Simulation summary

| formula | space group | theory | formation enthalpy [eV per atom] |
|---|---|---|---|
| Mo$_{2}$O$_{6}$Sr | P2$_{1}$/m | r²SCAN | -2.3 |
| CrNbRuSe6 | Cm | r²SCAN+rVV10 | -0.7 |